Within r2SCAN meta-GGA, GdTaO4 [Cmc21] is found to have an electrons per atom (filled shells, Gd 5d) of 1.1, a band centre from the valence band top (filled shells, Gd 5d) of -2.63 eV, an electrons per atom (filled shells, Gd 4f) of 7.1, a band centre from the valence band top (filled shells, Gd 4f) of -2.52 eV, an electrons per atom (filled shells, Ta 5d) of 2.3 and a band centre from the valence band top (filled shells, Ta 5d) of -3.68 eV.
Within r2SCAN meta-GGA, SrTiV2O8 [C2/c] is found to have an electrons per atom (filled shells, Ti 3d) of 1.9, a band centre from the valence band top (filled shells, Ti 3d) of -3.17 eV, an electrons per atom (filled shells, V 3d) of 2.9, a band centre from the valence band top (filled shells, V 3d) of -2.96 eV, an electrons per atom (filled shells, O 2p) of 4.8 and a band centre from the valence band top (filled shells, O 2p) of -1.97 eV.
Within r2SCAN meta-GGA, ZrNb3Rh6 [P21/m] is found to have an electrons per atom (filled shells, Zr 4d) of 2.9, a band centre from the Fermi level (filled shells, Zr 4d) of -2.92 eV, an electrons per atom (filled shells, Nb 4d) of 4.1, a band centre from the Fermi level (filled shells, Nb 4d) of -2.71 eV, an electrons per atom (filled shells, Rh 4d) of 8.2 and a band centre from the Fermi level (filled shells, Rh 4d) of -2.95 eV.
Within r2SCAN meta-GGA, Fe2Ni8Pd [C2/m] is found to have an electrons per atom (filled shells, Fe 3d) of 6.6, a band centre from the Fermi level (filled shells, Fe 3d) of -3.53 eV, an electrons per atom (filled shells, Ni 3d) of 8.8, a band centre from the Fermi level (filled shells, Ni 3d) of -2.25 eV, an electrons per atom (filled shells, Pd 4d) of 9.3 and a band centre from the Fermi level (filled shells, Pd 4d) of -3.68 eV.